First-principles data

We ran HSE06 on a substitutional lanthanum impurity at the magnesium site in MgZn7Se8 [No. 216] (chemically ordered alloy) (remark: this method missed its lab check) and found that its upper limit of the stable charge-state range is 1 e and its lowest stable charge state is 0.00 e.

When the reaction Mo(MeCp)(CO)2(NO) → O* + C8H7MoNO2* (Mo(MeCp)(CO)2(NO) = dicarbonyl(methylcyclopentadienyl)(nitrosyl)molybdenum) on bare C54-TiSi2(001) (1.57 nm² cell, gas at 10 Pa) is calculated with transition-state theory on rev-vdW-DF2//r2SCAN+rVV10 (remark: this method missed its lab check on sticking probabilities; other bonds change too; the adsorbed molecule has a nearly broken bond; the slab has a lower form), the Arrhenius activation energy E_a with the adsorbed state as initial state, T = 250 °C is 0.11 eV and the log10 of the surface reaction rate constant relative to the adsorbed state, k in s⁻¹, T = 250 °C is 11.8.

When the gas-phase reaction WCl5I → WCl5 + I is calculated with r2SCAN-D4//PBE0-D3(BJ) (remark: spin-orbit coupling is treated only roughly), the reaction enthalpy for bond cleavage at 298 K is 96.0 kJ mol⁻¹.

When gaseous GaCl2(NMe2) (name: dichloro(dimethylamido)gallium) is calculated with PBE0-D3(BJ)//ωB97X-D3(BJ) (remark: not checked against measurements), the adiabatic ionisation potential (AIP) is 8.23 eV, the adiabatic electron affinity is 1.21 eV and the VDE of the anion is 2.28 eV.

We ran r2SCAN+rVV10//rev-vdW-DF2 on the reaction Al(CH3CH(CH2)CH3)(Cp)* → Al(Cp)* + CH3CH(CH2)CH3* on Al-terminated Al3Ta(110) (remark: the same calculation in rev-vdW-DF2 missed its lab check; an earlier saddle may be higher) and found that its energy barrier for the surface reaction from the adsorbed initial state is 0.51 eV.

We ran r2SCAN ΔSCF on r2SCAN+rVV10 geometries on an S atom (in F4S, which has no bond to the surface; bonded to 4 F) of reacted SF6 (split into F4S (with no bond to the surface) and 2 × F (on Si)) on Si0.5Ge0.5(100)-(2×1):H with one H per dimer atom (areal coverage of 0.82 per square nanometer) (remark: not checked against measurements; one random arrangement of the alloy; other products may be lower; less sure, as electrons probably drifted into a level that the hole pulls down; a charge-transfer final state, so the main line may lie higher) and found that its S 2p3/2 chemical shift referenced to the sulfur atom bonded to 6 F in the free SF6 molecule is -6.26 eV and its core-hole screening part of the S 2p3/2 CLS relative to S coordinated to 6 F in an isolated SF6 molecule is -2.94 eV.

When gaseous SiMe(SH) (name: methyl(sulfanyl)silicon) is calculated with binary-encounter-Bethe (BEB) theory on Hartree-Fock orbitals with an ωB97M-V threshold (remark: not checked against measurements), the rate coefficient for ionization by electron impact (Maxwell–Boltzmann distribution, k_BT_e = 2 eV) is 5.6e-16 m³/s, the rate coefficient for ionization by electron impact (Maxwell–Boltzmann distribution, k_BT_e = 3 eV) is 3.7e-15 m³/s, the rate coefficient for ionization by electron impact (Maxwell–Boltzmann distribution, k_BT_e = 5 eV) is 2e-14 m³/s and the rate coefficient for ionization by electron impact (Maxwell–Boltzmann distribution, k_BT_e = 10 eV) is 8.8e-14 m³/s.

We ran DD-r2SCAN on Mn on In's site in bixbyite In2O3 [Ia-3] (in its lowest form at each charge) (remark: the supercell may bias an open shell's anisotropy; not checked against measurements) and found that its minimum dE_f/dε over defect orientations for biaxial tensile strain in the (001) plane, charge state 0 is 54 meV/%, its upper bound over defect orientations of the formation energy change per unit tensile biaxial strain in the (001) plane, defect charge 0 is 73 meV/%, its lowest slope of formation energy vs. tensile strain among defect orientations, uniaxial stress along [110], charge 0 is -25 meV/% and its dE_f/dε for uniaxial stress ∥ [110] (ε > 0 in tension, q = 0, max. over orientations) is 72 meV/%.

We ran scalar-relativistic r2SCAN on a pair of neutral Ne and Ta atoms in vacuum (Ta → Ne (at rest), vs. E_lab, classical scattering on the repulsive part of V(r), lowest state found) (remark: not checked against measurements) and found that its S_n(E = 997 eV) is 588 eV Å², its S_n(E = 2990 eV) is 1050 eV Å², its S_n(E = 9967 eV) is 1840 eV Å² and its S_n(E = 29900 eV) is 2750 eV Å².

When dissociative electron ionisation of an isolated SF3 molecule giving neutral SF2, F⁺ and 2 outgoing electrons is calculated with B2GP-PLYP-D3(BJ)//ωB97X-D3(BJ) (remark: not checked against measurements), the thermodynamic threshold (T = 0 K) is 19.80 eV.

When gaseous FeCl (name: iron monochloride) is calculated with CCSD(T)//ωB97X-D3(BJ) (remark: not checked against measurements), the VDE of the anion is 1.69 eV.

We ran PW6B95-D3(BJ)//ωB97X-D3(BJ) on the reactant complex of the gas-phase ligand exchange Rh(C2H4)2Cp + AlH3 → RhH(C2H4)2 + AlH2Cp (S = 0) (remark: not checked against measurements) and found that its enthalpy minus the summed enthalpies of the isolated reactants, all at 298 K is -75.8 kJ mol⁻¹.

We ran RPBE//r2SCAN+rVV10 on the reaction N-H* + SiH(NMe2)3 → N-Si(NMe2)3* + H2 (first ligand exchange) on NH2/NH-terminated β-Si3N4(0001) (6.0 NH2 nm⁻², 6.0 NH nm⁻²) (slab model with a 1.50 nm² lateral cell) (remark: not checked against measurements) and found that its reactant adsorption energy (negative if bound) is 0.44 eV, its energy change on going from the separated reactants to the separated products is 0.89 eV and its product-complex energy relative to the separated reactants (products adsorbed, not yet desorbed) is 1.73 eV.

We ran LAK on r2SCAN geometries on an O atom (neighbours In at 2.11 Å (which has 6 O), In at 2.12 Å (4 O), Zn at 2.13 Å (4 O), In at 2.28 Å (3 O); 3.35 Å from the defect) at an O vacancy (charge 0; the missing O was bonded to 3 In; nearest metals In at 1.3 Å, In at 1.9 Å, In at 2.5 Å, In at 3.6 Å and In at 3.6 Å) in amorphous In-Ga-Zn oxide (In:Ga:Zn = 10:1:1) (remark: such values missed their lab check; a learned potential made the glass; includes a lasting rearrangement of the glass; the sign means little, as η is near 1) and found that its electric quadrupole coupling constant C_Q of the O-17 nucleus is -2.24 MHz and its asymmetry parameter η of the electric field gradient tensor is 0.97.

We ran rev-vdW-DF2 on CH2NHC adsorbed on the Ir (111) facet and found that its adsorbate net charge from Bader charge analysis is -0.34 e, its adsorption-induced work function change at a coverage of one adsorbate per 1.03 nm² is -0.91 eV and its harmonic ν_max of the adsorbate is 3362 cm-1.

We ran rev-vdW-DF2//r2SCAN+rVV10 on the reaction O-H* + RuCp2 → O-Ru(C5H5)* + CpH (first ligand exchange) on OH-terminated α-cristobalite SiO2(101), 4.9 single SiOH/nm² (slab model with a 1.63 nm² lateral cell) (remark: r2SCAN+rVV10 missed its lab check on barriers) and found that its E_a (relative to the adsorbed state) is 1.72 eV, its apparent barrier referenced to separated reactants is 1.01 eV, its reverse barrier from the adsorbed products is 0.61 eV and its E_a,overall incl. desorption (largest energy increase from any state to a later one) is 2.88 eV.